DFT results

Crystal, Symmetry, Case, Theory, Remark, Result, lab value
tetragonal Ti3MoRu2, P4/mmm, "Fe_Ru defect, 1 in 8", r2SCAN, -, "unit-cell edge length a 3.069 Å; c 9.374 Å; ⟨dNN⟩ (dopant site, 8-fold coordination) 2.637 Å; volume change per atom -0.817 %", -
rhombohedral Fe4Ni, R-3m, -, SOGGA, -, density of states N(E) averaged over approximately EF ± 0.2 eV 1.117 states/eV per atom; spin polarization near the Fermi level -68.69 %; largest atomic spin magnetic moment 2.574 μB, -
monoclinic Sn2Ge4Te3S3, Pm, -, TM, doubtful: it includes the strain energy of another functional's geometry, ΔE_mix vs. P21/m SnGe2Te3 and P21/m SnGe2S3 17.27 meV per atom, -
orthorhombic cadmium sulfide(010), Pmmn, 12.7 Å film, r2SCAN, -, E_vac − E_CBM 4.25 eV, CdS (P63mc): electron affinity 4.5 eV (n-type)
rhombohedral iron(0001), R-3m, 3.9 Å film, PBEsol, -, γ_surf 3.11 J/m2, "Fe (α (bcc), Im-3m): mean surface energy 2.2 J/m²"
W2MoAl, Ama2, "Nb substituting for Mo, 1 in 8", r2SCAN, -, "unit-cell edge length a 4.993 Å; unit-cell edge length b 7.017 Å; c 7.018 Å; ⟨dNN⟩ (dopant site, 14-fold coordination) 2.900 Å; volume change per atom 0.520 %", -
trigonal AcCuTeO6(11-20), P312, 7.8 Å film, r2SCAN+D3(BJ), -, largest atomic spin magnetic moment 0.671 μB, -
Mg2Sc3Ag, P4/mmm, "Li substituting for Ag, 25% Li", LDA, -, density of states N(E) averaged over approximately EF ± 0.4 eV 1.162 states/eV per atom, -
PdCoO2 delafossite, -, "Ca_Co defect, 1 in 7", LDA, doubtful, density of states N(E) averaged over approximately EF ± 0.4 eV 0.564 states/eV per atom, -
rhombohedral Mg2Rh3Ge2, R-3m, -, PBEsol, -, density of states N(E) averaged over approximately EF ± 0.4 eV 0.413 states/eV per atom, -
tetragonal LaCdInGaAl4, P4mm, -, LDA, doubtful: it includes the strain energy of another functional's geometry, ΔE_mix vs. P4/mmm LaCdGa2Al4 and P4/mmm LaCdIn2Al4 3.319 meV per atom, -
rhombohedral ordered Ta0.5Nb0.5C(11-20), R3m, 4.6 Å film, N12, doubtful: it includes the strain energy of another functional's geometry, γ_surf 3.58 J/m2, -
Ba4Au3, -, "(10-11) film, about 9 Å thick, with Ca for the outermost Ba", BLYP, -, density of states N(E) averaged over approximately EF ± 0.2 eV 0.789 states/eV per atom, -
RuCo4Si5, P4/mmm, -, PBEsol, -, unit-cell edge length a 2.842 Å; c 13.38 Å; mass per unit volume 7.335 g/cm^3; mean nearest-neighbour distance 2.405 Å; minimum nearest-neighbour distance 2.394 Å, -
monoclinic In3Ga3S2Te4, Cm, "Pb_Ga defect (site 2 of 3), 1 in 9", r2SCAN+D3(BJ), -, "unit-cell edge length a 18.61 Å; unit-cell edge length b 4.097 Å; c 10.37 Å; ⟨dNN⟩ (dopant site, 4-fold coordination) 2.849 Å; volume change per atom 1.724 %", -
orthorhombic YPt2Si, Pnma, -, r2SCAN+SOC, -, density of states N(E) averaged over approximately EF ± 0.4 eV 0.345 states/eV per atom, -
ordered WSe1.5Te0.5, -, "S_Se defect (site 1 of 3) in a sheet, 8.33% S", rSCAN, doubtful, E_vac − E_CBM 5.24 eV, -
tetragonal Cr2AgSe4, I41/amd, "Cd_Ag defect, 1 in 4", PBEsol+DMFT, -, maximum long-time d-shell magnetic moment in the paramagnetic phase 3.159 μB; largest instantaneous d-shell moment m_inst 3.390 μB, -
fluorite-type PtSn2, Fm-3m, "Co substituting for Sn, 1 in 16", PET-OMat-S (machine-learned potential), -, energy of substitution 1.27 eV, -
tetragonal Ta2WAl, P4/mmm, "Zn_Al defect, 1 in 8", r2SCAN, -, density of states N(E) averaged over approximately EF ± 0.4 eV 0.517 states/eV per atom, -
trigonal ordered Ga0.5Al1.5BAs3, P3m1, -, AM05, -, theoretical largest eigenvalue gap in the neighborhood of the Fermi level 0.368 eV; theoretical energy separation between the highest filled and lowest empty states 0.368 eV, -
Ba4As2ClI, P2/m, "Br substituting for Cl, 1 in 4", PET-OMat-S (machine-learned potential), -, energy of substitution 0.35 eV, -
monoclinic ordered Hf0.5Zr0.5CoZn, Pm, -, MS-PBEl, doubtful: it includes the strain energy of another functional's geometry, ΔE_mix vs. Cmcm ZrCoZn and Cmcm HfCoZn 1.330 meV per atom, -
CaCuPtO4, Imma, -, HSE06, -, theoretical largest eigenvalue gap in the neighborhood of the Fermi level 2.842 eV; theoretical energy separation between the highest filled and lowest empty states 2.842 eV; largest atomic spin magnetic moment 0.708 μB, -